{"formula": "LaNi5Si2", "sg": "Immm, no. 71", "xc": "DFT-r2SCAN", "mean Bader basin volume (La) [Å³]": 19.6, "mean Bader basin volume (Ni) [Å³]": 13.3, "mean Bader basin volume (Si) [Å³]": 12.4}
{"formula": "Ca4GeN4", "sg": "P21/c, no. 14", "xc": "DFT-r2SCAN", "mean Bader basin volume (Ca) [Å³]": 13.2, "mean Bader basin volume (Ge) [Å³]": 9.8, "mean Bader basin volume (N) [Å³]": 18.9}
{"formula": "AgLa3Pt", "sg": "C2/m, no. 12", "xc": "DFT-r2SCAN", "mean Bader basin volume (La) [Å³]": 28.5, "mean Bader basin volume (Pt) [Å³]": 32.6, "mean Bader basin volume (Ag) [Å³]": 30.7}
{"formula": "F6K3NO3Si", "sg": "P63/mmc, no. 194", "xc": "DFT-r2SCAN", "mean Bader basin volume (K) [Å³]": 18.6, "mean Bader basin volume (Si) [Å³]": 2.3, "mean Bader basin volume (N) [Å³]": 5.7, "mean Bader basin volume (O) [Å³]": 15.1, "mean Bader basin volume (F) [Å³]": 14.0}
{"formula": "KLaO2", "sg": "R-3m, no. 166", "xc": "DFT-r2SCAN", "mean Bader basin volume (K) [Å³]": 20.1, "mean Bader basin volume (La) [Å³]": 19.4, "mean Bader basin volume (O) [Å³]": 17.4}
{"formula": "NaTaS6", "sg": "Cc", "xc": "DFT-r2SCAN", "mean Bader basin volume (Na) [Å³]": 10.1, "mean Bader basin volume (Ta) [Å³]": 11.5, "mean Bader basin volume (S) [Å³]": 25.1}
{"formula": "C16H18Au2Cl2S2", "sg": "P21/c, no. 14", "xc": "r2SCAN+rVV10", "mean Bader basin volume (Au) [Å³]": 33.0, "mean Bader basin volume (C) [Å³]": 10.3, "mean Bader basin volume (H) [Å³]": 6.3, "mean Bader basin volume (S) [Å³]": 21.2, "mean Bader basin volume (Cl) [Å³]": 31.2}
{"formula": "V5Fe6Ga", "sg": "Immm", "xc": "DFT-r2SCAN", "mean Bader basin volume (V) [Å³]": 10.5, "mean Bader basin volume (Fe) [Å³]": 14.1, "mean Bader basin volume (Ga) [Å³]": 14.4}
{"formula": "Ga3In2Pd", "sg": "P63/mmc, no. 194", "xc": "DFT-r2SCAN", "mean Bader basin volume (Pd) [Å³]": 20.2, "mean Bader basin volume (In) [Å³]": 21.3, "mean Bader basin volume (Ga) [Å³]": 17.0}
{"formula": "B2InLi3O6", "sg": "P21/c, no. 14", "xc": "DFT-r2SCAN", "mean Bader basin volume (Li) [Å³]": 3.1, "mean Bader basin volume (In) [Å³]": 12.5, "mean Bader basin volume (B) [Å³]": 1.5, "mean Bader basin volume (O) [Å³]": 15.3}
{"formula": "HfTi3N4", "sg": "Pm-3m", "xc": "DFT-r2SCAN", "mean Bader basin volume (Hf) [Å³]": 10.0, "mean Bader basin volume (Ti) [Å³]": 8.1, "mean Bader basin volume (N) [Å³]": 11.7}
{"formula": "Au3MnTe4", "sg": "P-43m, no. 215", "xc": "r2SCAN+rVV10", "mean Bader basin volume (Mn) [Å³]": 13.3, "mean Bader basin volume (Au) [Å³]": 25.4, "mean Bader basin volume (Te) [Å³]": 30.7}